Computed values

## Mn₂FeGeN (space group P4/mmm)
r2SCAN results
formation energy: -0.26 eV atom⁻¹

## Cu16Ga15SbTe16S16 (space group P1)
r2SCANh results
formation energy: -0.51 eV atom⁻¹